B-type CoSi2 contact to 3 × 10²⁰ cm⁻³ doped Si; LDA; n-type Schottky barrier height 0.381 eV; ideal work of separation 3.24 J/m2; depth of the electron chemical potential in the slab's own bands 0.00 eV; log₁₀ ρc,p -9.08 Ω cm²
Y3Si5 contact to 2.5 × 10²⁰ cm⁻³ doped Si with 3/3 monolayer of Ge in atomic plane 1; r²SCAN; n-type Schottky barrier height 0.000238 eV; depth of the electron chemical potential in the slab's own bands 0.00 eV; log10 of the n-type specific contact resistivity -9.33 Ω cm²; log₁₀ ρc,p -7.87 Ω cm²